At the r2SCAN+rVV10 level, the marcasite-type NiSb2(110)/hexagonal ZrB2(10-11) interface, coincidence cell 3 shows an ideal work of separation of 2.37 J/m², a shortest interfacial contact distance of 2.05 Å and a work function difference (film minus the substrate) of 0.570 eV.
At the r2SCAN+rVV10 level, the orthorhombic P2O5(100)/hexagonal CdSe(11-20) interface shows an ideal work of separation of 0.115 J/m², a shortest interfacial contact distance of 2.70 Å and an interfacial dipole of -0.226 eV.